Simulation summary

1T-SnSe2 (P-3m1), neutral F interstitial, 27-atom cell / PBE+D3(BJ) / maximum change in position of a host atom: 1.692 Å
Nb2CrFe (P4/mmm) / MACE-MPA-0 (machine-learned potential) / atomic volume: 14.7 Å³/atom
zinc-blende SiGe, (110) face, slab thickness 7.9 Å, H-passivated / HSE06 / theoretical band gap E_g: 1.90 eV; vs measured: Si0.5Ge0.5 (alloy, amorphous): optical gap 1.45 eV (film, hydrogenated a-Si,Ge:H, about 50 at.% Ge, glow discharge, Tauc plot)
tetragonal Sr2MgWO6, (100) face, 11.1 Å thick film / LDA / valence band maximum below the vacuum level: 5.43 eV
HfZrN2 (P-6m2), (11-20) face, 4.8 Å thick film / PBE / vacuum work function: 3.70 eV
Ge2SiN4 (I-42d), Al dopant on a Ge site, 1-in-8 replacement / PBEsol / total spin magnetic moment of the cell: 0.999 Bohr magnetons / maximum atom-resolved spin moment: 0.063 Bohr magnetons
Ga3PAsSb (P3m1), (11-20) surface, 6.2 Å film / LDA / E_vac − E_CBM: 4.78 eV
B2 KI, (110) face, 15.4 Å thick film / r²SCAN+D4 / E_vac − E_CBM: 1.54 eV; vs measured: KI (Fm-3m): electron affinity 1.1 eV
CuAu-type MgIn, (110) face, 4.6 Å thick film / PBEsol / vacuum work function: 3.83 eV
NiAs-type FeTe, (10-10) face, 14.3 Å thick film / CHGNet 0.3.0 (machine-learned potential) / γ_surf: 0.33 J/m²
Al2B3As5 (R3m), (11-20) surface, 7.2 Å film / PBEsol / valence band maximum below the vacuum level: 5.11 eV
Rb2LiAu3 (P-3m1) / r²SCAN+SOC / atomic volume: 32.1 Å³/atom